At the EAM (force field) level, Fe₃CoNi₄ (C2/m, #12) shows a bulk modulus of 150 GPa.
At the PBEsol level, V₂CrFe₉ (P4/mmm, #123) (remark: doubtful: it relaxed to a cell whose proportions differ from the given one's by over 8%) shows a bulk modulus of 245 GPa.
According to r2SCAN, IrRh₆Zn (P4/mmm, #123) has a bulk modulus of 264 GPa.
According to PBEsol, MnFe₈Pd₃ (Pmmm, #47) has a bulk modulus of 189 GPa.
At the PBEsol level, NiTa₃Nb₂Ru₆ (P4mm, #99) shows a bulk modulus of 253 GPa.
According to PET-OMAD-S (machine-learned potential), InAl₃N₂P₂ (Cmm2, #35) has a bulk modulus of 113 GPa.
At the PBEsol level, Ca₂CdO₃ (Immm, #71) (with the lattice vectors of Ca₂MgO₃) shows a bulk modulus of 176 GPa.
At the MACE-MPA-0 (machine-learned potential) level, Y₂CoRu₂ (Immm, #71) shows a bulk modulus of 110 GPa.
At the PBEsol level, Tl₂S (P3̄m1, #164) (with the lattice vectors of Tl₂Se) shows a bulk modulus of 16 GPa.
At the PET-OMat-S (machine-learned potential) level, ZnTaNi₂ (P4/mmm, #123) shows a bulk modulus of 170 GPa.
According to SevenNet-0 (machine-learned potential), Mg₂HgZnTe₄ (P3m1, #156) has a bulk modulus of 36 GPa.
At the r2SCAN level, Sc₄CoCu₃ (P4/mmm, #123) shows a bulk modulus of 96 GPa.
According to r2SCAN, Cs₂KMoF₆ (Fm3̄m, #225) has a bulk modulus of 40 GPa.
According to PET-OMat-S (machine-learned potential), LaAlSe₂ (Cm, #8) has a bulk modulus of 52 GPa.
According to PBEsol, MoIrAu (P2₁/m, #11) (with the lattice vectors of MoIrNi) has a bulk modulus of 539 GPa.
At the MACE-MPA-0 (machine-learned potential) level, FeAl₆Ge₂ (P6̄2m, #189) shows a bulk modulus of 84 GPa.